First-principles data

Compound; Symmetry; System; Theory; Remark; Result; lab value
SmNiB3C(111) slab; No. 121; non-spin-polarized; r2SCAN; -; specific surface energy 1.55 J/m2; -
LiMg4Pd4GeSb3; No. 25; -; r²SCAN+rVV10, for the best-conducting or the mean polarisation; -; lowest plasmon energy for the most conductive or the average polarisation 2.11 eV; -
Si6O9N2; No. 167; element: N; BSE on r²SCAN; -; "Bethe-Salpeter exciton binding energy Eb of the first N 1s absorption peak -0.6 eV; N K-edge XLD 1.62 Mb"; -
NaInBi; P4/nmm; -; r²SCAN+rVV10, for the best-conducting or the mean polarisation; above a zero of ε1 at 1.16 eV that is too damped to count; lowest plasmon energy for the most conductive or the average polarisation 10.62 eV; -
Mg3Al2Si3O12; No. 230; -; r²SCAN, of the electrons alone, at long wavelengths; -; "Δn 0.000; refractive index (RI) 1.707"; refractive index 1.714 (pyrope, at 589 nm, approximate)
AgSi2As3; No. 44; -; Meep, on r²SCAN; -; "WGP ER (λ = 365 nm) 46.4 dB; WGP transmission T (λ = 365 nm) 61 %"; -
Mg3NiO4; No. 221; temperature: 300; Boltzmann equation in PET-OMat, on a structure that the potential relaxed and DFT didn't; without scattering by spins; "lattice thermal conductivity along the b axis at 300 K from the Boltzmann transport equation with a machine-learning potential 26.80 W/(m K); lattice thermal conductivity κL in the c direction at 300 K from the phonon BTE with a machine learning interatomic potential 26.80 W/(m K)"; -
KLiMgSiS4; No. 82; -; HSE06; -; calculated E_gap 4.40 eV; -
Ir4GaGe3; R3; -; r²SCAN+rVV10; -; net magnetization 0.00 μB/atom; -
Cu3AuO2; No. 166; temperature: 900, bands: hse06, carriers: electrons, doping: 19; AMSET without the carriers' screening of phonons (r²SCAN's bands fitted to HSE06's, with spin-orbit coupling); -; "polar optical phonon (POP) fraction of intrinsic electron scattering at 900 K 61 %; inverse electron lifetime due to polar phonons in the impurity-free crystal at 900 K 96.1 per ps; S (AMSET, ne = 10¹⁹ cm⁻³, T = 900 K) -460 μV/K"; -
Ca2Pb2ZrTi3O12; No. 1; -; r²SCANh; -; net magnetization 0.00 μB/atom; -
BeB2Se4; No. 82; bands: hse06, direction: slowest, kelvin: 300, field: 100, length: 50; ensemble Monte Carlo (on r²SCAN's valleys corrected by HSE06); -; "peak of the electron velocity-field curve along the slowest crystal direction 1.14 10⁷ cm/s; electric field strength needed for 90% of the maximum electron drift velocity, slowest transport direction 60 kV/cm; decline in electron drift velocity from its maximum on doubling the field, in the direction of slowest transport 10 %; electron drift velocity at 100 kV/cm along the slowest direction 1.13 10⁷ cm/s; electron mean energy (F = 100 kV/cm, slowest direction) 0.143 eV; average electron velocity over the first 50 nm at 100 kV/cm along the slowest direction 1.17 10⁷ cm/s"; -
Cd4SnGe2SiAs8; No. 1; -; HSE06; -; calculated E_gap 0.69 eV; -
NbVO5; No. 75; -; r²SCAN+rVV10; -; incompressibility 50 GPa; -
Mg2NiZnGe2; No. 115; spin-orbit: if heavy; r2SCAN; -; "lowest principal value of ρe-ph at 300 K from r2SCAN with any correction for spin-orbit interaction 10.94 micro-ohm cm; r2SCAN electrical resistivity anisotropy ratio (max/min, including any SOC correction) 1.82; phonon-limited resistivity at 77 K from the Ziman formula (r2SCAN, including any spin-orbit correction) 2.04 micro-ohm cm; phonon-limited TCR at 300 K (r2SCAN, including any SOC correction) 0.362 % per K; Drude relaxation time at 300 K (r2SCAN, with any spin-orbit correction) 14.6 fs; plasma frequency ωp (r²SCAN, with any spin-orbit correction) 5.11 eV"; -
InCrS3; R-3; temperature: 300; r2SCAN; without scattering by spins; "phonon thermal conductivity κph in the direction where it is highest, from the Boltzmann equation with r2SCAN at 300 K 5.29 W/(m K); direction-averaged phonon thermal conductivity of the isotopically pure crystal at 300 K from the Boltzmann transport equation with r2SCAN 4.97 W/(m K); lattice thermal conductivity κa at 300 K from r2SCAN BTE calculations 4.78 W/(m K); r2SCAN lattice thermal conductivity κL in the b direction at 300 K from the phonon Boltzmann equation 4.78 W/(m K); lattice thermal conductivity along the c axis at 300 K (BTE, r2SCAN) 5.29 W/(m K)"; -
LaZnSb2(110) slab; No. 14; -; r²SCAN+rVV10; -; specific surface energy 0.68 J/m2; -
SmHgW2O8(01-2) slab; No. 2; -; r2SCAN; -; specific surface energy 0.52 J/m2; -
L12-ordered CoNi3; -; -; r2SCAN; -; incompressibility 213 GPa; -
cubic bismuth pyrostannate; -; -; HSE06; -; mean atomic volume 13.5 Å^3/atom; -
Ba3Gd2W2O12; Pn-3m; -; HSE06; -; mean atomic volume 15.6 Å^3/atom; -
Fe6Si6H; P21; -; r2SCAN; -; E_f -0.21 eV atom⁻¹; -
Sc3O4; No. 63; -; PBEsol; -; "G-modulus 100 GPa; Young's modulus (Y) 255 GPa"; -
Al2GeO5; No. 15; -; r2SCAN; -; net magnetization 0.00 μB/atom; -